First-principles data

r²SCAN+rVV10 gives TiNb2 (space group P21/m) an atomic volume of 17.5 Å3/atom.